The (100) surface of GaZn2Rh4Zr (No. 123) (Rh2ZnGa-terminated, with ZrRh2Zn beneath) was studied in r2SCAN, where its vacuum work function equals 4.64 eV.
The (111) surface of Th6Mn23-type Fe23Zr6 (No. 225) (Fe-terminated, with 3 Fe beneath) was studied in r2SCAN, where its vacuum work function equals 3.82 eV.
The (110) surface of C15 Rh2La (No. 227) (LaRh-terminated, with Rh beneath) was studied in r2SCAN, where its vacuum work function equals 2.93 eV.
Within r2SCAN, the (101) surface of Rh2SrF11 (No. 140) (F-terminated, with F beneath) is found to have a vacuum work function of 7.86 eV.
In experiments on In (I4/mmm), the work function is 4.1 eV (approximate). The (100) surface of fcc In (In-terminated, with In beneath) was studied in r2SCAN, where its vacuum work function equals 3.99 eV.
The (001) surface of NbP (No. 109) (P-terminated, with Nb beneath) was studied in r2SCAN, where its vacuum work function equals 5.54 eV.
Within r2SCAN, the (10-14) surface of GaBaGe (No. 194) (GaGe-terminated, with GaGe and 4 Ba beneath) is found to have a vacuum work function of 3.11 eV.
The (001) surface of CeRu2Si2 (I4/mmm) (ending in Si over 2 Ru) was studied in r2SCAN, where its vacuum work function equals 5.07 eV.